SnHfSr₂O₆ in #87, (100) surface, 5.7 Å thick film / PBEsol / VBM depth below vacuum 5.4 eV
Sn₂SSe₃ in #7, isolated sheet, 1-layer / r2SCAN+D3(BJ) / enthalpy of formation -0.4 eV atom⁻¹
CdSiCTe in #156, (11-20) surface, 5.8 Å thick film / PBEsol / ⟨d_NN⟩ 2.070 Å / film thickness t from the outermost nuclear positions 4.235 Å / minimum nearest-neighbour distance 1.739 Å
wurtzite ZnO in P63mc, (10-10) surface, 5.7 Å film / PBE+D4 (remark: doubtful: it includes the strain energy of another functional's geometry) / surface energy σ 1.0 J/m^2